## interstitial hydrogen close to the interface of Al$_2$O$_3$ with the (0001) face of 4H-SiC, 4.6 Å into a-Al$_2$O$_3$ from interface 2 (C-face 4H-SiC(000-1)/Al$_2$O$_3$), coordinated by 1 O in charge state +1, by 1 O in charge state -1
HISS results
remark: one site in one model; shallow levels aren't counted; includes a wider rearrangement of the stack; involves a charge that breaks a bond of the interface's own; the H stays a proton, with its electrons on the stack's own atoms; its depth differs with its charge
favoured charge state with the Fermi energy at the 4H-SiC VBM: 1 e
q at E$_F$ = E$_{CBM}$ (4H-SiC): -1 e

## amorphous In-Ga-Zn oxide (In:Ga:Zn = 5:1:6), O atom (bonded to 2 In and 1 Ga at 1.82 to 2.16 Å), defect-free, quenched sample 7
HSE06 on r2SCAN geometries results
remark: such values missed their lab check; a learned potential made the glass
electric quadrupole coupling constant C_Q of the O-17 nucleus: 5.93 MHz

## Ru(acac)2(CO)$_2$* → Ru(CH$_3$C(O)CHC(CH$_2$)O)(acac)(CO)$_2$* + H* step on ruthenium (0001) bearing 15.7 adsorbed Zn atoms per nm², 1.59 nm² cell, acac: acetylacetonate
harmonic transition-state theory on RPBE//rev-vdW-DF2 results
remark: may be too fast, as any rise to the separated fragments isn't counted
log10 of the reaction probability per gas-surface collision at 300 °C: -33.2

## low-density non-crystalline InGaZnO$_4$ (mass density 4.75 g/cm³), interstitial H (charge -1; with two electrons trapped on metals)
r²SCAN results
remark: not checked against measurements; a learned potential made the glass; without the cell's charged background, about 0.2 eV higher per unit of positive charge; with the core hole its sign may differ; some sites may ionize in a larger cell; some sites aren't minima in HSE06; some sites include a lasting rearrangement of the glass; most sites are probably less stable than at charge +1
initial-state ΔE$_B$(O 1s) (mean for non-hydroxyl O within 4 Å of the defect, referenced to the same atoms in the defect-free cell, averaged over 34 sites): -0.11 eV
initial-state O 1s core-level shift (CLS) in binding energy, averaged over non-OH O within a 4 Å radius of the defect versus the same atoms in the pristine host, lowest among 34 defect sites: -0.40 eV
ΔBE(O 1s) (initial state, with defect minus without for the same atoms, mean over non-OH O at r ≤ 4 Å from the defect, max over 34 sites): 0.23 eV

## wz-ZnO with a cation-site Cd concentration of 8.33%, (0001) film, 0% biaxial strain, one Zn$_{44}$Cd$_4$O$_{48}$ SQS
r2SCAN+rVV10 results
remark: this method missed its lab check
electronic dielectric constant in the basal plane: 4.59
ε$_{zz}$^∞ (z ∥ c): 4.64

## reaction Ni(CH2CHCH2)Cp(g) + 3/2 Si2H6(g) → NiSi2(s) + CpH(g) + SiH3CH2CHCH2(g) + 5/2 H2(g)
rev-vdW-DF2 results
remark: this method missed its lab check, putting depositions too far uphill
reaction energy without zero-point or thermal corrections: -2.37 eV
ΔG$_{rxn}$ (200 °C, each gas at 1 bar): -3.41 eV
ΔG$_{rxn}$ (300 °C, each gas at 1 bar): -3.63 eV
ΔG$_{rxn}$ (400 °C, each gas at 1 bar): -3.84 eV

## Ir(111) (clean surface), ordered monolayer of the sulfonic acid C12H26O3S (R-SO3H → RSO3* + ½ H2, R = dodecyl), 1-molecule cell, 3.93 molecules/nm²
rev-vdW-DF2 results
remark: this kind of calculation missed its lab check; such tilts were far too large
tail tilt angle θ from the surface normal: 45 degrees

## molybdenum phosphide (P-6m2, #187), osmium diffusion by exchange with a vacancy, occupying the Mo lattice site, associated with a missing Mo atom
optB86b-vdW on r2SCAN geometries results
remark: the same calculation in r2SCAN missed its lab check; a structure wasn't relaxed in its final electronic state
Q at fixed vacancy concentration: 3.75 eV

## wurtzite GaN (P63mc), As on N's site next to a vacancy of N, net spin 0 μB at charge +3 and 1 μB at charge +2, in a metastable form at charge +2
DD-r2SCAN + one-dimensional multiphonon theory with HSE06 coupling results
remark: one charge is never the lowest (negative U); from an extrapolated curve; other routes probably dominate; such values missed their lab check badly, and real capture can be far faster
electron-capture cross section of the +3 charge state at 300 K, direct multiphonon process: 4.8e-24 cm²

## m-hafnia, sulfur-copper pair (S$_\text{O}$–Cu$_\text{i}$), charge 0, spin 1/2, on the O site with 3 Hf at a mean 2.08 Å, about C1 symmetry, nucleus: O with 1 Cu at 1.98 Å and 3 Hf at 2.10 to 2.18 Å, 1.98 Å from the atom with the most spin
HSE results
remark: this charge is never the stable one
¹⁷O principal hyperfine coupling constant (smallest in magnitude): -17.1 MHz
oxygen-17 hyperfine interaction tensor eigenvalue with the middle absolute value: -17.4 MHz
¹⁷O HFC principal value A$_{ii}$ (greatest in magnitude): -45.2 MHz
core-polarisation term of the isotropic ¹⁷O HFCC: 7.36 MHz

## Mo2C (Pbcn), V on Mo's site
PBEsol on r2SCAN geometries results
remark: not checked against measurements
solution energy of V relative to bulk V and bulk Mo: -0.64 eV

## single W adatom at a close-packed step of Nb(110)
RPBE results
remark: the same calculation in r2SCAN+rVV10 missed its lab check on barriers; the adatom is metastable, as it's lower once it enters or rearranges the surface; the slab's magnetism may be an artefact
migration barrier on the upper terrace, by hopping: 0.454 eV
activation energy for adatom hopping along the foot of the step: 0.490 eV
hopping barrier for interlayer transport down the step, measured from the upper-edge site: 1.851 eV
E$_{ES}$ (hopping), descent saddle relative to terrace saddle: 1.206 eV
energy barrier for an adatom at the upper step edge to descend by exchange with a step-edge atom: 0.175 eV
saddle-point energy for step descent by exchange relative to the terrace-diffusion saddle point: -0.469 eV

## bare Al(111), ordered monolayer of the sulfonic acid C10H5F17O3S (R-SO3H → RSO3* + ½ H2, R = 1H,1H,2H,2H-perfluorodecyl), 2.42 molecules per nm², 1 per cell
rev-vdW-DF2 results
remark: this kind of calculation missed its lab check; such changes were mostly too negative; a thicker slab binds a little more weakly
coating-induced work function change: 0.10 eV

## bixbyite indium(III) oxide (Ia-3, #206), indium-site vanadium, charge 0, spin 1, on the In site with 6 O at a mean 2.19 Å, about C2 symmetry, nucleus: In with 6 O at 2.12 to 2.25 Å, 3.82 Å from the atom with the most spin, mean of 2 alike
r2SCAN on HSE06 geometries results
C$_Q$(¹¹⁵In): -105 MHz
∫(ρ↑ − ρ↓) dV over the atom's Voronoi cell: 0.000 electrons

## C interstitial near the polar-face interfaces of SiO$_2$ on 4H-SiC, model 3, 0.6 Å into the amorphous SiO2 from interface 2, the C face, (000-1), of 4H-SiC against SiO2, bonded to 1 C + 1 O at charge +2, bonded to 1 C + 1 H + 2 Si at charge -2
HISS results
remark: one site in one model; shallow levels aren't counted; includes a wider rearrangement of the stack; the defect moves or rebonds away from this site
favoured charge state with the Fermi energy at the 4H-SiC VBM: 2 e
q at E$_F$ = E$_{CBM}$ (4H-SiC): -2 e

## H-capped Si(111) (every first-layer Si bearing a single H), ordered monolayer of the alkene C9H10 (Si-H* + R-CH=CH2 → Si-CH2CH2R*, R = benzyl)
rev-vdW-DF2 results
remark: this kind of calculation missed its lab check
surface density that minimises the energy per adsorbed molecule (3.13, 3.91 and 5.21 compared): 3.91 molecules/nm²